DFT results

MACE-MPA-0+D3(BJ) (machine-learned potential) predicts that the (11-20) Gd2O2Se surface (P-3m1) (slab thickness = 7.7 Å) has a surface energy of 1.4 J m⁻². MACE-MPA-0 (machine-learned potential) predicts that the (0001) rhombohedral Bi surface (R-3m) (slab thickness = 7.8 Å) has a surface energy of 0.2 J m⁻². Experimentally, Bi (phase not stated) has a mean surface energy of 0.55 J/m² (523 K). WC gives a (11-20) slab of MgZnO2 (magnesium zinc oxide) (P3m1) (slab thickness = 6.6 Å) (remark: doubtful: it includes the strain energy of another functional's geometry) a surface energy of 1.4 J m⁻². PET-MAD-S 1.6 (machine-learned potential) gives the (010) α-PbO2-type SnO2 surface (Pbcn) (slab thickness = 11.7 Å) a surface energy of 1.6 J m⁻². DFT (LDA) predicts that the (0001) surface of In2S3 (R-3c) (6.0 Å film) (remark: doubtful: it includes the strain energy of another functional's geometry) has a surface energy of 0.4 J m⁻². PET-OMat-S+D3(BJ) (machine-learned potential) gives the (11-20) Zn2SeTe surface (R3m) (slab thickness = 6.2 Å) a surface energy of 0.5 J m⁻². PET-OMat-S (machine-learned potential) predicts that the (001) MoAlB MAB phase surface (slab thickness = 9.3 Å) has a surface energy of 2.7 J m⁻². PET-OMat-S (machine-learned potential) predicts that a (10-10) slab of CoPd intermetallic (P-3m1) (slab thickness = 9.1 Å) has a surface energy of 1.5 J m⁻². DFT (PBEsol) predicts that a (100) slab of TaW intermetallic (Cmmm) (slab thickness = 8.0 Å) has a surface energy of 3.7 J m⁻². PET-OMat-S (machine-learned potential) gives a (100) slab of TiGaSb (titanium gallium antimonide) (Fdd2) (slab thickness = 5.3 Å) a surface energy of 0.6 J m⁻². PET-OMat-S (machine-learned potential) predicts that a (100) slab of Nb4Ta2C3 (niobium tantalum carbide) (C2/m) (slab thickness = 8.1 Å) has a surface energy of 3.1 J m⁻². DFT (PBEsol) gives the (0001) dhcp Co surface (P63/mmc) (slab thickness = 9.9 Å) a surface energy of 2.6 J m⁻². In experiments on Co (Fm-3m), the mean surface energy is 2.282 J/m² (high temperature, near melting point). WC gives the (100) Ga5AsSb4 surface (Imm2) (slab thickness = 4.3 Å) (remark: doubtful: it includes the strain energy of another functional's geometry) a surface energy of 0.5 J m⁻². revTPSS predicts that a (11-20) slab of Hg4ZnSe5 (mercury zinc selenide) (R3m) (slab thickness = 6.5 Å) (remark: doubtful: it includes the strain energy of another functional's geometry) has a surface energy of 0.2 J m⁻². DFT (PBEsol) gives a (10-10) slab of TaNb2N3 (tantalum niobium nitride) (R32) (slab thickness = 5.9 Å) a surface energy of 3.3 J m⁻². DFT (PBEsol) gives the (11-20) surface of InAl2P3 (P3m1) (4.0 Å film) a surface energy of 0.7 J m⁻².